Calculated properties

HfZrO$_{4}$ (P2$_{1}$) (ε$_{biax}$ = -1.5% in the (010) plane) was studied in DFT-PBEsol, where its strain-induced change in total energy equals 7.889 meV atom⁻¹ and its mean in-plane stress σ$_{∥}$ (positive = tensile) equals -7.420 GPa. HfO$_{2}$ (P3$_{1}$21) (under +4.5% shear between [11$\bar{2}$0] and [1$\bar{1}$00]) was studied in DFT-PBEsol, where its strain-induced change in total energy equals 2.412 meV atom⁻¹ and its σ$_{shear}$ equals 0.706 GPa. Cs2SnI6 (Fm-3m) (+1% uniaxial strain along [111]) was studied in WC, where its strain-induced change in total energy equals 0.367 meV atom⁻¹ and its σ (uniaxial, tension positive) equals 0.281 GPa. GeSi$_{11}$ (Cm) (ε$_{biax}$ = +2.4% in the (001) plane) was studied in DFT-PBE, where its strain-induced change in total energy equals 12.96 meV atom⁻¹ and its mean in-plane stress σ$_{∥}$ (positive = tensile) equals 4.054 GPa. Within rev-vdW-DF2, TaNbMo2S8 (Imm2) (-1% biaxial strain in the (010) plane) is found to have a strain-induced change in total energy of 3.236 meV atom⁻¹ and a mean in-plane stress σ$_{∥}$ (positive = tensile) of -2.800 GPa. BeIBr (Ima2) (ε$_{biax}$ = -1.2% in the (001) plane) was studied in r2SCAN+D3(BJ), where its strain-induced change in total energy equals 0.722 meV atom⁻¹ and its mean in-plane stress σ$_{∥}$ (positive = tensile) equals -0.316 GPa. Within WC, HgZnS$_{2}$ (P6$_{3}$mc) (+0.8% [11$\bar{2}$0] uniaxial strain) is found to have a strain-induced change in total energy of 0.193 meV atom⁻¹ and a σ (uniaxial, tension positive) of 0.347 GPa. Within DFT-r2SCAN, Sn3GeTe3Se (R3m) (-3% biaxial strain in the (0001) plane, other dimensions held) is found to have a strain-induced change in total energy of 15.64 meV atom⁻¹ and a mean in-plane stress σ$_{∥}$ (positive = tensile) of -2.719 GPa. Within DFT-PBE, brookite TiO2 (Pbca) (+1.8% shear strain between [010] and [001]) is found to have a strain-induced change in total energy of 0.768 meV atom⁻¹ and a σ$_{shear}$ of 1.239 GPa. Within PET-OMat-S (machine-learned potential), Heusler MnNi2Ge (Fm-3m) (-3% uniaxial strain along [001]) is found to have a strain-induced change in total energy of -0.481 meV atom⁻¹ and a σ (uniaxial, tension positive) of 0.322 GPa. TiNbVN$_{3}$ (Imm2) (under +1.12% shear between [100] and [001]) was studied in PET-OMat-S (machine-learned potential), where its strain-induced change in total energy equals 0.736 meV atom⁻¹ and its σ$_{shear}$ equals 2.059 GPa. Within PET-OMat-S (machine-learned potential), ScLuO3 (P3m1) (-1% uniaxial strain along [1-100]) is found to have a strain-induced change in total energy of -0.182 meV atom⁻¹ and a σ (uniaxial, tension positive) of 0.419 GPa. TaNb$_{2}$P$_{3}$ (Imm2) (under +1.5% shear between [010] and [100]) was studied in DFT-PBEsol, where its strain-induced change in total energy equals 2.207 meV atom⁻¹ and its σ$_{shear}$ equals 3.039 GPa. Sc$_{2}$GaN$_{3}$ (P$\bar{3}$m1) (ε$_{biax}$ = +1% in the (0001) plane) was studied in DFT-PBE, where its strain-induced change in total energy equals 3.007 meV atom⁻¹ and its mean in-plane stress σ$_{∥}$ (positive = tensile) equals 4.596 GPa. Within DFT-r2SCAN, Sn$_{2}$GeSi (Pm) (-2% [001] uniaxial strain) is found to have a strain-induced change in total energy of 4.175 meV atom⁻¹ and a σ (uniaxial, tension positive) of -2.348 GPa. rhombohedral WS$_{2}$ (under +2.4% shear between [1$\bar{1}$00] and [0001]) was studied in GFN1-xTB (tight binding), where its strain-induced change in total energy equals 0.480 meV atom⁻¹ and its σ$_{shear}$ equals 0.386 GPa. Within rVV10, WMo$_{3}$O$_{12}$ (Pm) (+2% [100] uniaxial strain) is found to have a strain-induced change in total energy of 2.244 meV atom⁻¹ and a σ (uniaxial, tension positive) of 2.602 GPa. Within optB88-vdW, In$_{2}$SeS (R3m) (ε$_{biax}$ = +1.5% in the (0001) plane) is found to have a strain-induced change in total energy of 2.950 meV atom⁻¹ and a mean in-plane stress σ$_{∥}$ (positive = tensile) of 1.033 GPa. HfGeZr$_{2}$O$_{8}$ (P1) (uniaxially strained by +1.5% along [100], zero transverse strain) was studied in DFT-PBE, where its strain-induced change in total energy equals 1.973 meV atom⁻¹ and its σ (uniaxial, tension positive) equals 3.886 GPa. Within PBE+D3(BJ), CdTeMoO$_{6}$ (P$\bar{4}$2$_{1}$m) (ε$_{biax}$ = +2.4% in the (001) plane) is found to have a strain-induced change in total energy of 7.677 meV atom⁻¹ and a mean in-plane stress σ$_{∥}$ (positive = tensile) of 3.708 GPa. A nanosheet of GeS (+2.4% in-plane uniaxial strain perpendicular to the shortest lattice vector) was studied in DFT-PBEsol, where its strain-induced change in total energy equals 0.629 meV atom⁻¹ and its in-plane uniaxial stress (+ tensile, − compressive) equals 0.225 N/m. HfZr$_{2}$TiO$_{8}$ (Pm) (ε$_{biax}$ = +1.2% in the (001) plane) was studied in DFT-PBEsol, where its strain-induced change in total energy equals 1.997 meV atom⁻¹ and its mean in-plane stress σ$_{∥}$ (positive = tensile) equals 2.640 GPa. Within PET-OMat-S (machine-learned potential), Ni$_{4}$GeSi$_{3}$ (Pm) (ε$_{biax}$ = +1.2% in the (001) plane) is found to have a strain-induced change in total energy of 2.499 meV atom⁻¹ and a mean in-plane stress σ$_{∥}$ (positive = tensile) of 2.606 GPa. Within DFT-PBE, GaB$_{2}$P$_{3}$ (Cmc2$_{1}$) (ε$_{biax}$ = +2.4% in the (100) plane) is found to have a strain-induced change in total energy of 15.71 meV atom⁻¹ and a mean in-plane stress σ$_{∥}$ (positive = tensile) of 7.035 GPa. Ga$_{5}$P$_{2}$Bi$_{3}$ (Imm2) (ε$_{biax}$ = -4.5% in the (100) plane, all other strains zero) was studied in DFT-PBE, where its strain-induced change in total energy equals 44.12 meV atom⁻¹ and its mean in-plane stress σ$_{∥}$ (positive = tensile) equals -6.001 GPa. TiNbN$_{2}$ (P4/mmm) (ε$_{biax}$ = +2.4% in the (110) plane) was studied in CHGNet 0.3.0 (machine-learned potential), where its strain-induced change in total energy equals 9.016 meV atom⁻¹ and its mean in-plane stress σ$_{∥}$ (positive = tensile) equals 5.377 GPa. SnSi$_{7}$Ge$_{8}$ (P$\bar{4}$m2) (under +1.5% shear between [001] and [100]) was studied in PET-OMAD-S (machine-learned potential), where its strain-induced change in total energy equals 0.755 meV atom⁻¹ and its σ$_{shear}$ equals 0.733 GPa. Within MACE-MPA-0+D3(BJ) (machine-learned potential), a sheet of GaSe (+2.4% biaxial strain in its plane) is found to have a strain-induced change in total energy of 9.947 meV atom⁻¹ and an average in-plane stress (tensile positive) of 2.042 N/m. Within DFT-r2SCAN, beta-Y$_{2}$Si$_{2}$O$_{7}$ (C2/m) (ε$_{biax}$ = -3% in the (100) plane, all other strains zero) is found to have a strain-induced change in total energy of 24.25 meV atom⁻¹ and a mean in-plane stress σ$_{∥}$ (positive = tensile) of -9.871 GPa. Within PBE+D3(BJ), α-SnO (P4/nmm) (+1% biaxial strain in the (001) plane) is found to have a strain-induced change in total energy of 1.755 meV atom⁻¹ and a mean in-plane stress σ$_{∥}$ (positive = tensile) of 1.596 GPa. Within SevenNet-0 (machine-learned potential), TaMoCuAl$_{5}$ (P4/mmm) (ε$_{biax}$ = -3% in the (001) plane) is found to have a strain-induced change in total energy of 19.11 meV atom⁻¹ and a mean in-plane stress σ$_{∥}$ (positive = tensile) of -7.285 GPa. Al$_{2}$PSb (R3m) (ε$_{biax}$ = -2% in the (0001) plane) was studied in DFT-PBE, where its strain-induced change in total energy equals 9.062 meV atom⁻¹ and its mean in-plane stress σ$_{∥}$ (positive = tensile) equals -2.878 GPa.